Simulation summary

crystal, space group, system, functional, remark, result
gas-phase dissociation PH2Et → PH2 + C2H5, -, -, ωB97M-V//ωB97X-D3(BJ), not checked against measurements, bond dissociation energy at 0 K 2.97 eV
amorphous Ga-Zn mixed oxide with a molar Ga-to-Zn ratio of 5:1, -, "O atom (bonded to 2 Ga and 1 Zn at 1.83 to 1.96 Å), quenched sample no. 2, free of defects", LAK on r2SCAN geometries, such values missed their lab check; a learned potential made the glass, ¹⁷O quadrupolar coupling constant C_Q 4.80 MHz
reaction (Cp)* → CHCHCHCHCH* on Si-terminated TaSi2(10-12), -, -, rev-vdW-DF2, this method missed its lab check, activation energy from the adsorbed reactant 1.09 eV
monoclinic hafnium oxide, "P21/c, monoclinic", "B replacing Hf (B_Hf), total magnetic moment 2 μB for q = +1 and 1 μB for q = 0", HISS, it has rearranged away from the named sites; the same atoms are lower as another defect; the host itself traps this carrier about as well; this method missed its lab check, (+/0) charge transition level above the VBM 1.00 eV; (+/0) charge transition level below the CBM 5.58 eV
CH3CCH adsorbed on the Cu(111) surface, -, -, r2SCAN+rVV10//rev-vdW-DF2, the same calculation in rev-vdW-DF2 missed its lab check, E_ads (negative if bound) -1.79 eV; ΔE_f [CH4(g)/H2(g) reference] 3.52 eV
sublimation 1/2 Al2(NMe2)4(Me)2(s) → AlC5H15N2(g), -, "molecular crystal (hypothetical), prototype: Ga analogue, space group: P21/c, f.u. per primitive cell: 4, disorder: approximated by an ordered model", r2SCAN+rVV10//rev-vdW-DF2, the same calculation in rev-vdW-DF2 missed its lab check on differences between like compounds, E_sub (no ZPE or thermal corrections) 168.2 kJ mol⁻¹; approximate solid-to-gas enthalpy change at 298 K (static energy change − 2RT) 163.2 kJ mol⁻¹
a free-standing (101) film of 3 cation layers cut from anatase (I41/amd) TiO2, -, bare, LDA on r2SCAN+rVV10 geometries, not checked against measurements, specific surface energy (mean of both faces) 0.76 J/m²; absolute difference in E_vac between the top and bottom surfaces 0.00 eV
orthorhombic Hf0.5Zr0.5O2(100) slab supported on non-crystalline Al2O3, -, O atom (bonded to 2 Hf at 2.07 to 2.15 Å and 1 Zr at 2.10 Å; 2.1 Å into the orthorhombic Hf0.5Zr0.5O2 from the interface) in a stack, PBEsol ΔSCF on HSE06 geometries, atoms' shifts narrowly missed their lab check; one small model of the interface; the alloy is an ordered stand-in, O 1s core-electron binding-energy shift ΔE_b against the site-averaged value inside orthorhombic Hf0.5Zr0.5O2 -0.26 eV; initial-state part of the O 1s shift (relative to the mean line inside the orthorhombic Hf0.5Zr0.5O2) -0.31 eV; final-state (screening) part of the O 1s shift (relative to the mean line inside the orthorhombic Hf0.5Zr0.5O2) 0.05 eV
nitrogen incorporated in place of oxygen in an amorphous In-Zn-O network (In-to-Zn ratio of 1 to 1), -, "O site, d(O–In) = 2.10, 2.14, 2.17, 2.18 Å in the pristine structure", HSE06 (relaxed in HSE06), "a learned potential made the glass; not checked against measurements, and a related check on crystals missed; the RPA puts such levels lower in energy; one site in one model", (+/-) charge transition level below the CBM 0.50 eV
diamond cubic silicon, -, "substitutional Sc (Sc_Si), q = +1, Sc relaxed off-site, no electron–phonon scattering, defect density 1e20 cm⁻³", r2SCAN + T-matrix and Boltzmann transport, "this method missed its lab check on dopants that give free carriers; rough, as its electronic state depends on the k-points; rough, as an atom is too loosely held to be harmonic; sensitive to a small gap between the defect's levels", average inverse relaxation time for phonon-defect scattering at 1 THz (force-constant change ΔK only) 0.68 ns⁻¹; average inverse relaxation time for phonon-defect scattering at 1.5 THz (force-constant change ΔK only) 6.2 ns⁻¹; average inverse relaxation time for phonon-defect scattering at 2 THz (force-constant change ΔK only) 130 ns⁻¹; average inverse relaxation time for phonon-defect scattering at 3 THz (force-constant change ΔK only) 130 ns⁻¹; average inverse relaxation time for phonon-defect scattering at 4 THz (force-constant change ΔK only) 180 ns⁻¹; average inverse relaxation time for phonon-defect scattering at 6 THz (force-constant change ΔK only) 150 ns⁻¹
a-In–Ga–Zn–O with cation ratio In:Ga:Zn = 2:1:1, -, "O atom (bonded to 1 In, 1 Ga and 2 Zn; 3.04 Å from the defect) at an O vacancy holding two H (charge 0; as two H on metals; the missing O was bonded to 1 In, 1 Ga and 1 Zn; nearest metals Zn at 1.5 Å, Ga at 2.0 Å, In at 2.2 Å, Ga at 2.8 Å and Zn at 3.7 Å)", r²SCAN, not checked against measurements; a learned potential made the glass; with the core hole its sign may differ, O 1s BE shift (initial state only) vs. mean O BE of the defect-free film -0.24 eV; initial-state oxygen 1s core-electron binding energy minus that of the same atom without the defect 0.10 eV
amorphous InGaZnO4 (cooled at 3 K/ps), -, "Zn atom (bonded to 4 O; 3.79 Å from the defect) at an O vacancy holding one H (charge -1; as H on metal; the missing O was bonded to 1 In, 1 Ga and 2 Zn; nearest metals Ga at 1.7 Å, Zn at 1.9 Å, In at 2.4 Å, Zn at 2.5 Å and Ga at 3.5 Å)", r²SCAN, "such values missed their lab check; a learned potential made the glass; it may ionize in a larger cell; metals trap two of the electrons, and in HSE06 such forms are almost never as stable as charge +1; the sign means little, as η is near 1", QCC C_Q for Zn-67 -29.4 MHz; electric-field-gradient (EFG) asymmetry η 0.93
bare RuAl(110), -, "C atom (in CH3; bonded to 3 H, and to Al and 2 Ru of the surface) of reacted Pt(MeCp)Me3 (split into C8H12Pt (on Al and Ru), CH3 (on Al and Ru) and H (on Ru)), coverage 1.00 per nm²", PBEsol ΔSCF on r2SCAN+rVV10 geometries, "its lab check passed, but had no case like this; other products may be lower", "C 1s binding energy (referenced to the Fermi level, calibrated to one measured line) 284.24 eV"
"OH-covered bixbyite In2O3(111), bridging OH site density 3.4 per nm²", -, "reaction O-H* + GaEt3 → O-GaEt2* + C2H6 (first ligand exchange), 1.78 nm² slab cell", r2SCAN+rVV10, -, "TS distance between the H and C atoms that become bonded 1.37 Å; TS distance between the Ga and O atoms that become bonded 3.15 Å; transition-state interatomic distance of the O–H bond broken in the reaction 1.29 Å; transition-state interatomic distance of the Ga–C bond broken in the reaction 2.29 Å; ν_i(TS), lower bound 1143 1/cm"
amorphous MgSiO3, -, "reaction Mg-O + HF → Mg-F + H-O of one molecule with one Mg-O bond, at one 2.02 Å bond picked for a low product, with the attacked Mg bonded to 5 O, and the leaving O to 1 Si and 2 Mg at angles of 91° and 137° to the bond", transition-state theory on r2SCAN+rVV10, "not checked against measurements; a learned potential made the glass; other bonds change too; the search is unsure in glasses with a metal; rough, as the saddle's unstable mode wasn't resolved; a higher saddle may lie on the way; no tunnelling or back reaction", "log10(k/s⁻¹) at 400 °C, with the molecule already next to the bond 5.1; log10(k/s⁻¹) at 900 °C, with the molecule already next to the bond 8.4"
TiO2 in the rutile structure with Al on 2 of the Ti sites and 1 O site left vacant in 8 formula units, -, "film orientation: (110), biaxial strain: +2%, space group: Cm, configuration: lowest in energy found", r2SCAN+rVV10, not checked against measurements, average Al–ligand bond length 1.891 Å; shortest nearest-neighbour bond length at Al sites 1.791 Å; effective co-ordination number of aluminum 5.4; maximum Al displacement from the ideal position 0.30 Å; average Ti–ligand bond length 1.940 Å; shortest nearest-neighbour bond length at Ti sites 1.763 Å
non-crystalline SiO2 with 4.1 surface OH groups per square nanometer, -, "RuO4 adsorbed on a full inhibitor layer of CF3COOH (bound by CF3COOH + OH* → C2O2F3* + H2O; 3.4 per nm²), less one molecule per cell,, lateral cell area: 1.45 nm²", r2SCAN+rVV10, one patch of a glass that a learned potential made; the slab has a lower form, "shortest Ru–O distance between the molecule and the surface (Ru in the molecule, O in the surface) 3.08 Å; precursor Ru height relative to the top of the undisturbed layer (highest heavy atom) -1.6 Å; sum of the Bader net atomic charges over the adsorbed molecule -0.01 e"
gas-phase reaction MoCl5(SH) → MoCl5 + SH, -, -, a collision-limit estimate on ωB97M(2)//PBE0-D3(BJ), not checked against measurements, "log10 k_∞ (s⁻¹), upper bound, 200 °C 7.8; log10 k_∞ (s⁻¹), upper bound, 300 °C 9.6; log10 k_∞ (s⁻¹), upper bound, 400 °C 10.8"
bare ruthenium(0001), -, "reaction Hf(MeCp)2Me(OMe) → C14H19HfO* + H* (by C-H scission; Hf(MeCp)2Me(OMe) = methoxo(methyl)bis(methylcyclopentadienyl)hafnium) at a full inhibitor layer of acetic acid (bound by AcOH → C2H3O2* + ½ H2; 7.6 per nm²), less one molecule per cell,, lateral cell area: 1.57 nm²", r2SCAN+rVV10, "not checked against measurements; a product has no bond to the surface, and might desorb", energy change of reaction from isolated reactants to adsorbed products 0.40 eV
cubic diamond (carbon), -, "migration of the Na interstitial, path: the lowest for long-range travel, charge +1", HSE06, the same calculation in r2SCAN missed its lab check, "lowest eigenvalue of the saddle-point elastic dipole tensor relative to the orientation-averaged ground state (positive for lattice expansion) -28.2 eV; middle principal value of the elastic dipole difference between the transition state and the orientational average of the ground state, positive for expansion 18.3 eV; largest principal value of the saddle-point elastic dipole tensor relative to the orientationally averaged ground-state dipole tensor (positive for lattice expansion) 18.3 eV"
SiI2 on Si-terminated Mo3Si(110), -, -, detailed balance with unit sticking on r2SCAN+rVV10//rev-vdW-DF2, "the same calculation in rev-vdW-DF2 missed its lab check on binding energies; some starts fell apart, so it may be short-lived", lg(k_des/s⁻¹) at T = 200 °C -14.8; lg(k_des/s⁻¹) at T = 300 °C -9.3; lg(k_des/s⁻¹) at T = 400 °C -5.4
WSi2, I4/mmm, "Li on Si's site, rich limits set by the pure elements or spontaneous vacancies, ignoring other compounds", r²SCAN, not checked against measurements; may not be converged with the cell's size, "solution energy of Li under W-rich conditions, relative to bulk Li 0.22 eV; solution energy of Li under Si-rich conditions, relative to bulk Li 0.69 eV"
bare TiN(100) slab, -, "reaction Ru(tmm)(CO)3 → Ru(tmm)(CO)2* + CO* (Ru(tmm)(CO)3 = tricarbonyl(trimethylenemethane)ruthenium) at a full inhibitor layer of ethanethiol (bound by EtSH → C2H5S* + ½ H2; 5.0 per nm²), lateral cell area: 1.78 nm²", optB88-vdW//r2SCAN+rVV10, not checked against measurements, energy change of reaction from isolated reactants to adsorbed products 0.92 eV
clean Cu(111) vs. amorphous SiO2 with 4.1 OH/nm², -, "initial uptake of HfCl4 after the inhibitor acetylacetone (enol) (100 Pa; a full layer wherever it stays), precursor supplied at 10 Pa", transition-state theory on optB88-vdW//r2SCAN+rVV10 (no better than guessing on published processes), "r2SCAN+rVV10 missed its lab check on sticking probabilities; first steps on ideal surfaces, not a film's selectivity; one patch of a glass that a learned potential made; the limits are for a further step that takes 1 s or no time; the slab has a lower form; this approach missed its lab check on selectivity; uptake on Cu(111) may be too high", "lower limit of log10 r_uptake(Cu(111)) − log10 r_uptake(SiO2) at 150 °C -8.1; lower limit of log10 r_uptake(Cu(111)) − log10 r_uptake(SiO2) at 250 °C -9.6; lower limit of log10 r_uptake(Cu(111)) − log10 r_uptake(SiO2) at 350 °C -10.5; upper bound for the uptake rate on Cu(111) relative to that on SiO2, as log10, at 150 °C 0.0; upper bound for the uptake rate on Cu(111) relative to that on SiO2, as log10, at 250 °C 0.0; upper bound for the uptake rate on Cu(111) relative to that on SiO2, as log10, at 350 °C 0.0"
gas-phase ion-pair formation e⁻ + AlCl2(OPh) → AlCl2⁺ + OPh⁻ + e⁻, -, -, ωB97M-V//ωB97X-D3(BJ), not checked against measurements, thermochemical threshold at 0 K 9.68 eV
gaseous RhO2, -, name: rhodium dioxide, ωB97M-V//ωB97X-D3(BJ), not checked against measurements; the double hybrid and the other functionals disagree; spin-contaminated, vertical ionization potential 9.97 eV; first adiabatic ionization energy 9.96 eV
BH2 adsorbed on the Ir(111) surface, -, -, rev-vdW-DF2, -, Bader charge on the adsorbate (net) 0.16 e; adsorption-induced work function shift Δφ for a surface area of 1.03 nm² per adsorbate -0.25 eV; highest adsorbate normal-mode frequency (harmonic approximation) 1748 1/cm
a 6-atom Ag cluster on bare α-Al2O3(0001), -, unreacted with the surface, GGA-PBEsol, the same calculation in r2SCAN+rVV10 missed its lab check; the flat form isn't level, energy of the heaped or upright form less the flat-lying form 0.45 eV
bare Co(0001), -, "reaction MoOCl4 → MoOCl3* + Cl*, 0.84 nm² cell", optB88-vdW//r2SCAN+rVV10, r2SCAN+rVV10 missed its lab check on barriers; a lower path may exist; its electronic state is in doubt; the adsorbed molecule has a nearly broken bond, energy barrier with respect to the adsorbed state 0.17 eV
layered hexagonal (held flat) AlN with Be on 6.25% of the cation sites and compensating vacancies on 2.08% of the N sites, -, "stress-free, one quasi-random Al45Be3N47 cell", HSE06 on r2SCAN+rVV10 geometries, not checked against measurements, "valence-band maximum relative to that of the wurtzite phase, aligned at the anions 1.02 eV; conduction band edge position relative to the wurtzite conduction band edge, aligned at the anions 0.50 eV"
"BPSG (Si28B6P4O75 model, Si:B:P = 14:3:2)", -, "one triplet O2 molecule, at one cell's bottleneck, in a ring of 5 Si, 1 B, 1 P and 7 O atoms, centred 1.99 Å from the nearest atom of the undisturbed glass, closest contact O to O 2.50 Å, at the transition state", r2SCAN+rVV10, the glass is a bond-switching model; the search can miss sites where the gas takes an electron or reacts, Bader charge q_mol of the molecule -0.04 e; molecular spin moment ratio μ_mol/μ_free 0.98; molecular bond length d 1.225 Å; largest atomic displacement u_max (glass atoms only) 0.51 Å; glass-network distortion energy ΔE_dist 0.31 eV
gas-phase reaction CH3C(O)OH + Si(O)(OSiH3)3 → CH2C(O)OH + Si(OH)(OSiH3)3, -, "second reactant: a molecular model of a non-bridging oxygen, which is an Si-O radical; surface modeled: silica", transition-state theory with Eckart tunneling on ωB97M-V//ωB97X-D3(BJ), "not checked against measurements; overstated, as the saddle lies below the reactants", decadic logarithm of the fraction of reactive collisions in the infinite-pressure limit at 100 °C -6.4; decadic logarithm of the fraction of reactive collisions in the infinite-pressure limit at 200 °C -6.6; decadic logarithm of the fraction of reactive collisions in the infinite-pressure limit at 300 °C -6.7; decadic logarithm of the fraction of reactive collisions in the infinite-pressure limit at 400 °C -6.7